VSnPtSe6 (Cm) by DFT-r2SCAN -> DOS near EF (about ±0.2 eV) 0.398 states/eV per atom, degree of spin polarisation around EF 54.39 %, max. atomic spin moment ms 1.591 μB
Zn3Sn2SiP6 (C2) by vdW-DF-C09 (remark: doubtful: it includes the strain energy of another functional's geometry) -> formation enthalpy -0.19 eV/atom
Pb4SnSe5 (lead tin selenide) (C2/m) by GFN1-xTB (tight binding) -> isotropic shear modulus μ (Hill approximation) 49.13 GPa, E_VRH 126.2 GPa, Poisson's ratio (Voigt–Reuss–Hill average) 0.285, longitudinal wave speed cL in a polycrystal 4.294 km s⁻¹, S-wave velocity of the polycrystalline material 2.355 km s⁻¹, θD^el 266.8 K
Hf3NbC2N2 (Cmmm) by mBEEF (remark: doubtful: it includes the strain energy of another functional's geometry) -> formation enthalpy -1.31 eV/atom
InGa3P2Sb2 (P3m1), +3% biaxial strain in the (0001) plane by DFT-r2SCAN -> DOS near EF (about ±0.2 eV) 0.037 states/eV per atom, strain-induced change in total energy 19.58 meV atom⁻¹, average in-plane stress (tensile positive) 3.824 GPa
Sr2Zn2BiSbF2 (P4mm), on the lattice of Ba2Zn2BiSbF2 by HSE12s -> theoretical direct band gap 0.298 eV
MgIr3 intermetallic (Imm2), 3 GPa by HISS+SOC -> theoretical band-gap energy 0.00 eV
In2SeS (R3m) by RPA@r²SCAN (remark: doubtful: it includes the strain energy of another functional's geometry) -> formation enthalpy -0.60 eV/atom